Computed values

At the PBEsol level, neutral antisite Ga on the La sublattice in Ga3 La2 Pd1 Zn4 (space group P-4m2, tetragonal) (30-atom supercell, elemental reference states) shows a formation energy of 3.23 eV.
According to PBEsol, a neutral Zn-on-Co antisite (next to 6 Co, 5 Si and 2 Zn) in Co4ZnSi3 (space group R3) (32-atom cell, from the pure elements) has a formation energy of 1.04 eV.
According to LDA, a neutral vacant Ge site (3-fold site) in a sheet of Ge2 O3 (30-site supercell, μ_Ge at the Ge-rich limit) (remark: doubtful: it includes the strain energy of another functional's geometry) has a formation energy of 3.31 eV.
At the MS-B86bl level, a neutral vacant Ga site (site 3 of 5) in Ga5 N2 P2 Sb1 (space group Cm, monoclinic) (30-atom supercell, elemental reference states) (remark: doubtful: it includes the strain energy of another functional's geometry) shows a formation energy of 2.39 eV.
According to TM, a neutral vacant W site (site 1 of 2) in Hf1 O8 Ti1 W2 (space group Imm2, orthorhombic) (36-atom supercell, elemental reference states) (remark: doubtful: it includes the strain energy of another functional's geometry) has a formation energy of -0.44 eV.
According to rev-vdW-DF2, a neutral vacant Se site in Bi1 Pd1 Se1 (space group P3m1, trigonal) (27-atom supercell, elemental reference states) (remark: doubtful: it includes the strain energy of another functional's geometry) has a formation energy of 1.42 eV.
According to LDA, a neutral Tl vacancy in TlBi2Cl7 (space group P-1) (40-atom cell, from the pure elements) (remark: doubtful: it includes the strain energy of another functional's geometry) has a formation energy of 3.40 eV.
According to PBEsol, neutral interstitial Sc in O1 Sc3 Zr1 (space group Pm-3m, cubic) (35-atom supercell, elemental reference states) has a formation energy of 3.45 eV.
At the PBEsol level, a neutral vacant Cd site (site 2 of 2) in Cd2 Hg1 S4 Zn1 (space group P1, triclinic) (32-atom supercell, elemental reference states) shows a formation energy of 3.72 eV.
At the HSE06 level, a neutral N interstitial in Au2AgZn (space group P4/mmm) (32-atom cell, from the pure elements) (remark: doubtful: it includes the strain energy of another functional's geometry) shows a formation energy of 3.33 eV.
According to PET-OMAD-S (machine-learned potential), a neutral Sn vacancy in MgPt6Sn (space group P4/mmm) (32-atom cell, from the pure elements) has a formation energy of 2.71 eV.
According to HSE06, neutral antisite Be on the Zn sublattice in Be1 Se2 Zn1 (space group P-4m2, tetragonal) (32-atom supercell, elemental reference states) (remark: doubtful: it includes the strain energy of another functional's geometry) has a formation energy of -0.13 eV.
According to SevenNet-0 (machine-learned potential), a neutral vacant Ge site (next to 2 Ge, 2 Mo and 4 Pt) in Ge3 Mo1 Pt2 (space group Pmc21, orthorhombic) (24-atom supercell, elemental reference states) (remark: doubtful: it relaxed to a cell whose proportions differ from the given one's by over 8%) has a formation energy of 1.45 eV.
At the r2SCAN level, a neutral vacant Mg site (next to 1 Cu, 2 Ir, 5 La and 4 Mg) in Cu1 Ir1 La2 Mg4 (space group Amm2, orthorhombic) (24-atom supercell, elemental reference states) shows a formation energy of 1.76 eV.
According to r2SCAN, a neutral vacant Ni site (11-fold site) in Ge4 Hf1 Ni6 (space group P-6m2, hexagonal) (33-atom supercell, elemental reference states) has a formation energy of 1.08 eV.
At the HSE06 level, a neutral vacant Ni site (next to 4 Ni, 6 Pt and 2 V) in Ni6 Pt5 V1 (space group Immm, orthorhombic) (36-atom supercell, elemental reference states) (remark: doubtful: it includes the strain energy of another functional's geometry) shows a formation energy of 1.00 eV.
At the rev-vdW-DF2 level, a neutral Sb vacancy in ZrNbSb (space group Pnma) (24-atom cell, from the pure elements) (remark: doubtful: it includes the strain energy of another functional's geometry) shows a formation energy of 3.55 eV.
According to PBEsol, a neutral Al interstitial in Al3N2As (space group P3m1) (48-atom cell, from the pure elements) has a formation energy of 2.05 eV.
At the r2SCAN level, the neutral O interstitial in Cd2 Hg1 Se6 Zn3 (space group P3m1, trigonal) (36-atom supercell, elemental reference states) shows a formation energy of -0.18 eV.
According to MS1, a neutral N vacancy in MgHf4InN2 (space group P-6m2) (32-atom cell, from the pure elements) (remark: doubtful: it includes the strain energy of another functional's geometry) has a formation energy of 4.09 eV.
At the SevenNet-0 (machine-learned potential) level, a neutral Fe-on-Pd antisite (site 4 of 5) in NbFePd14 (space group P4/mmm) (32-atom cell, from the pure elements) shows a formation energy of 0.26 eV.
According to rVV10, a neutral P vacancy (site 4 of 4) in P (space group Amm2, orthorhombic) (24-atom supercell, elemental reference states) has a formation energy of 1.62 eV.
At the rMS-RPBEl level, a neutral vacant F site in Ag6 Cl1 F3 Mo2 O7 (space group P3m1, trigonal) (38-atom supercell, elemental reference states) (remark: doubtful: it includes the strain energy of another functional's geometry) shows a formation energy of 3.91 eV.
According to rVV10, a neutral Ta vacancy (site 2 of 2) in Hf2Ta2Se7Te (space group Pm) (24-atom cell, from the pure elements) has a formation energy of 2.37 eV.